MEAM (force field) run on MnCo2Ni2 (C2/m) finished: G_Hill = 72.71 GPa, polycrystalline Young's modulus (Hill) = 192.6 GPa, frequency of the highest optical mode at Γ in the computed cell = 290.8 cm⁻¹, VRH Poisson's ratio = 0.324, vL (polycrystal) = 5.703 km s⁻¹, polycrystalline transverse sound velocity = 2.909 km s⁻¹
PET-OMat-S (machine-learned potential) run on ordered MgS0.2Se0.8 (Immm, orthorhombic) finished: G_Hill = 42.14 GPa, polycrystalline Young's modulus (Hill) = 103.5 GPa, VRH Poisson's ratio = 0.228, vL (polycrystal) = 5.575 km s⁻¹, polycrystalline transverse sound velocity = 3.311 km s⁻¹, elastic Debye temperature θD = 400.3 K
HSE06+D3(BJ) run on Au4S4IBr3 (P1, triclinic) finished: G_Hill = 16.43 GPa, polycrystalline Young's modulus (Hill) = 41.47 GPa, frequency of the highest optical mode at Γ in the computed cell = 470.4 cm⁻¹, enthalpy of mixing ΔH_mix from the P-1 end members AuSBr and AuSI = 0.491 meV/atom, VRH Poisson's ratio = 0.262, vL (polycrystal) = 2.667 km s⁻¹
DFT (LDA) run on TaVNi2Al2 (P-4m2, tetragonal) finished: G_Hill = 85.44 GPa, polycrystalline Young's modulus (Hill) = 220.1 GPa, elastic constant C11 = 287.8 GPa, elastic constant C12 = 119.4 GPa, elastic constant C13 = 111.2 GPa, elastic constant C33 = 295.4 GPa
DFT-PBEsol run on Al3GaS4Se2 (Cm, monoclinic) finished: G_Hill = 19.48 GPa, polycrystalline Young's modulus (Hill) = 47.70 GPa, VRH Poisson's ratio = 0.224, vL (polycrystal) = 4.265 km s⁻¹, polycrystalline transverse sound velocity = 2.543 km s⁻¹
DFT (LDA) run on CdZn3TeSSe2 (Amm2, orthorhombic) finished: G_Hill = 23.70 GPa, polycrystalline Young's modulus (Hill) = 63.09 GPa, frequency of the highest optical mode at Γ in the computed cell = 272.6 cm⁻¹, VRH Poisson's ratio = 0.331, vL (polycrystal) = 4.127 km s⁻¹, polycrystalline transverse sound velocity = 2.074 km s⁻¹
PET-MAD-S 1.6 (machine-learned potential) run on Zn4AuCu (P4/mmm, tetragonal) finished: G_Hill = 28.22 GPa, polycrystalline Young's modulus (Hill) = 77.60 GPa, elastic constant C11 = 107.5 GPa, elastic constant C12 = 98.63 GPa, elastic constant C13 = 94.10 GPa, elastic constant C33 = 156.0 GPa
PET-OMat-S+D3(BJ) (machine-learned potential) run on Sn2TeSe4S2 (C2, monoclinic) finished: G_Hill = 17.13 GPa, polycrystalline Young's modulus (Hill) = 43.75 GPa, frequency of the highest optical mode at Γ in the computed cell = 285.7 cm⁻¹, enthalpy of mixing ΔH_mix from the P-31m end members Sn2TeS6 and Sn2TeSe6 = 2.353 meV/atom, VRH Poisson's ratio = 0.277
MACE-MPA-0 (machine-learned potential) run on Hf4Au4InGa3 (P-43m, cubic) finished: G_Hill = 34.14 GPa, polycrystalline Young's modulus (Hill) = 93.03 GPa, frequency of the highest optical mode at Γ in the computed cell = 169.0 cm⁻¹, enthalpy of mixing ΔH_mix from the F-43m end members HfAuIn and HfAuGa = 9.499 meV/atom, VRH Poisson's ratio = 0.362, vL (polycrystal) = 3.638 km s⁻¹
DFT-PBEsol run on Ag2HgGeS2Te2 (C2) finished: G_Hill = 14.72 GPa, polycrystalline Young's modulus (Hill) = 39.90 GPa, VRH Poisson's ratio = 0.355, vL (polycrystal) = 3.201 km s⁻¹, polycrystalline transverse sound velocity = 1.518 km s⁻¹, elastic Debye temperature θD = 171.1 K
DFT-PBEsol run on SrAs2Se2S2 (P1, triclinic) finished: G_Hill = 7.89 GPa, polycrystalline Young's modulus (Hill) = 21.02 GPa, frequency of the highest optical mode at Γ in the computed cell = 366.2 cm⁻¹, enthalpy of mixing ΔH_mix from the P1 end members SrAs2S4 and SrAs2Se4 = -3.771 meV/atom, VRH Poisson's ratio = 0.332, vL (polycrystal) = 2.772 km s⁻¹
GFN1-xTB (tight binding) run on TaW6 (R-3m) finished: G_Hill = 150.9 GPa, polycrystalline Young's modulus (Hill) = 391.3 GPa, elastic constant C11 = 534.2 GPa, elastic constant C12 = 217.5 GPa, elastic constant C13 = 182.0 GPa, elastic constant C33 = 658.2 GPa